Calculated properties

* aqueous cleavage of the Si-O bond of Si(OH)-O at a corner of the cube Si8O12, whose other corners bear H (a cluster model of SiO2) by HF2⁻, explicit solvation by 3 further H2O, 1 mol dm⁻³ etchant, by an associative mechanism: PBE0-D3(BJ)/SMD//B3LYP-D4 (remark: this method missed its lab check; the change with temperature is unreliable) log10 of the Eyring rate per bond in s⁻¹ (80 °C, 1 mol/L of etchant) 2.4
* Bi3SbTe6 (R-3m), O interstitial, ordered structure, atoms exchanged with the bulk elements: hybrid DFT (HSE06) (remark: a lower state may be missing; not checked against measurements) formation energy with Fermi level in mid gap -0.46 eV, most stable charge with Fermi level in mid gap 0.00 e, formation energy with Fermi level at valence band top (charge 0) -0.46 eV, formation energy with Fermi level at valence band top (charge -2) 0.58 eV
* P on Si's site with added H near the interface of HfO2 on Si(001), 3.1 Å into the Si from interface 1, the upper (001) face of Si against HfO2: TASK (remark: one site in one model; a metastable level in HSE06; its depth differs with its charge; the same calculation in HSE06 missed its lab check) transition level above valence band of Si (+1/0) 0.14 eV
* zircon-type ZrSiO4, pair made of P incorporated on the Si sublattice and N incorporated on the O sublattice, charge +1, Cs symmetry, local vibrational mode: the only one: HSE06 at r2SCAN's lattice (remark: its lab check passed, but had no case like this; may lie within the host's longitudinal optical band) harmonic wavenumber 1139 cm-1